First-principles data

## Cs₂AgAuCl₂F₄ (space group Fmmm, No. 69)
SevenNet-l3i5+D3(BJ) (machine-learned potential) results
remark: doubtful: the cell and its end members may not have kept one structure
energy relative to the composition-weighted average of Cs₂AgAuF₆ and Cs₂AgAuCl₆ in their I4/mmm forms: 32.07 meV atom⁻¹